Compound	Symmetry	System	Theory	N↑ − N↓ in the atom's Voronoi cell [electrons]
monoclinic HfO2	P21/c	La on Hf's site next to a vacancy of O, charge 0, spin 1/2, on the O site with 3 Hf at a mean 2.08 Å, about C1 symmetry, nucleus: La with 7 O at 2.23 to 3.13 Å, part of the defect, 3.74 Å from the atom with the most spin	PBEsol on HSE06 geometries	0.198
Si	-	interstitial hydrogen atom complexed with gold on a lattice site, charge -1, spin 1/2, about C1 symmetry, nucleus: Si with 3 Si at 2.31 to 2.36 Å, 1 Au at 2.43 Å and 1 H at 2.55 Å, 3.91 Å from the atom with the most spin	PBEsol on HSE06 geometries	0.124
4H-CSi	-	interstitial oxygen atom complexed with a silicon vacancy, 4H polytype, charge -1, spin 1/2, on the hexagonal site of Si, about Cs symmetry, nucleus: Si with 4 C at 1.82 to 1.89 Å, 1.82 Å from the atom with the most spin, mean of 2 alike	PBEsol on HSE06 geometries	0.015
β-N4Si3	P6_3/m	carbon incorporated on the silicon sublattice complexed with carbon incorporated on the nitrogen sublattice, charge +2, spin 1/2, on the N site with 3 Si at a mean 1.73 Å, about Cs symmetry, nucleus: Si with 3 N at 1.73 to 1.77 Å and 1 C at 1.95 Å, 1.95 Å from the atom with the most spin	PBEsol on HSE06 geometries	-0.006
alpha-quartz SiO2	P3221	Al on Si's site next to interstitial Cu, charge +1, spin 1/2, about C1 symmetry, nucleus: Al with 4 O at 1.67 to 1.81 Å, part of the defect, 2.73 Å from the atom with the most spin	PBEsol on HSE06 geometries	-0.002